DFT results

Within PBEsol, beryllium oxide (BeO) (space group I4/m) ((001) in-plane biaxial strain of +3%) is found to have an energy relative to the unstrained cell of 15.87 meV/atom and a mean in-plane stress, positive in tension of 10.45 GPa. Within r2SCAN+rVV10, MgZrN2 (space group R-3m) ((0001) in-plane biaxial strain of -2%) is found to have an energy relative to the unstrained cell of 16.10 meV/atom and a mean in-plane stress, positive in tension of -11.44 GPa. Within PET-OMAD-S (machine-learned potential), ordered Hf0.5Ti2.5MoGa2 (space group C2/m) ((001) in-plane biaxial strain of +2.4%) is found to have an energy relative to the unstrained cell of 11.85 meV/atom and a mean in-plane stress, positive in tension of 4.783 GPa. barium zinc tungstate (Ba2ZnWO6) (space group Fm-3m) ((110) in-plane biaxial strain of +3.6%) was studied in r2SCAN, where its energy relative to the unstrained cell equals 26.60 meV/atom and its mean in-plane stress, positive in tension equals 8.327 GPa. Within PET-OMAD-S (machine-learned potential), Cs2CaCd2Se4 (space group C2/m) ((010) in-plane biaxial strain of -3%) is found to have an energy relative to the unstrained cell of 8.232 meV/atom and a mean in-plane stress, positive in tension of -1.472 GPa. Within PET-OMat-S (machine-learned potential), HgP2 (space group Pna2_1) (+1.5% uniaxial deformation along [001], cell otherwise fixed) is found to have an energy relative to the unstrained cell of 1.346 meV/atom and a uniaxial stress, positive in tension of 1.194 GPa. Within PET-OMAD-S (machine-learned potential), ordered Mg0.5Cd0.5S0.5Te0.5 (space group R3m) ((0001) in-plane biaxial strain of -1%) is found to have an energy relative to the unstrained cell of 1.365 meV/atom and a mean in-plane stress, positive in tension of -0.782 GPa. Within PET-OMat-S (machine-learned potential), hexagonal iron germanide (-3.6% uniaxial deformation along [1-100], cell otherwise fixed) is found to have an energy relative to the unstrained cell of 17.34 meV/atom and a uniaxial stress, positive in tension of -11.07 GPa. In2SnS (space group I-42d) ((001) in-plane biaxial strain of +0.75%) was studied in PET-OMat-S (machine-learned potential), where its energy relative to the unstrained cell equals 0.478 meV/atom and its mean in-plane stress, positive in tension equals 0.314 GPa. RbK3Na2As2 (space group P3m1) (-2% uniaxial strain along [11-20]) was studied in PBEsol, where its energy relative to the unstrained cell equals 1.205 meV/atom and its uniaxial stress, positive in tension equals -0.598 GPa. Ag8CuNi (space group Cmmm) ((001) in-plane biaxial strain of -3%) was studied in PET-OMAD-S (machine-learned potential), where its energy relative to the unstrained cell equals 11.65 meV/atom and its mean in-plane stress, positive in tension equals -4.400 GPa. Within r2SCAN+D3(BJ), 3R-molybdenum diselenide (space group R3m) (under uniaxial strain of +0.75% in the [11-20] direction) is found to have an energy relative to the unstrained cell of 0.547 meV/atom and a uniaxial stress, positive in tension of 1.240 GPa. Within r2SCAN, LiCd2GaS4 (space group I-42m) ((001) in-plane biaxial strain of -3%) is found to have an energy relative to the unstrained cell of 6.276 meV/atom and a mean in-plane stress, positive in tension of -1.528 GPa. Within r2SCAN+rVV10, Ba2Cu3AgO4 (space group C2/m) (+2% uniaxial strain along [010]) is found to have an energy relative to the unstrained cell of 1.707 meV/atom and a uniaxial stress, positive in tension of 1.621 GPa. Within PET-MAD-S 1.6 (machine-learned potential), Rh2Ni2Mg3In (space group Fmmm) ((100) in-plane biaxial strain of -3%) is found to have an energy relative to the unstrained cell of 13.23 meV/atom and a mean in-plane stress, positive in tension of -4.524 GPa. Within rVV10, TiP2O6F2 (space group P-3m1) ((0001) in-plane biaxial strain of +0.75%) is found to have an energy relative to the unstrained cell of 1.065 meV/atom and a mean in-plane stress, positive in tension of 1.751 GPa.